MgSc₂F₈ in Amm2 by HSE06 => theoretical bandgap 7.03 eV